First-principles data

Q: What does r2SCAN+rVV10 give for the cubic K2SnCl6(110)/cubic Si(110) interface, lattice match 2?
A: The work of separation is 1.05 J/m², the shortest distance across is 2.14 Å and the interface dipole is -0.577 eV.

Q: What does r2SCAN+rVV10 give for the delafossite PtCoO2(01-12)/orthorhombic NiGe(101) interface?
A: The work of separation is 2.39 J/m², the shortest distance across is 1.89 Å and the contact potential is 0.266 eV.

Task: estimate the r2SCAN+rVV10 result for Pm-3m YB6(111) on Fm-3m TiN(100).
Answer: work of separation 1.26 J/m², shortest distance across 1.56 Å and contact potential 1.17 eV

Q: What does r2SCAN+rVV10 give for the fcc Al(100)/cubic CoO(100) interface (remark: this method failed a lab check: work of separation)?
A: The work of separation is 1.40 J/m².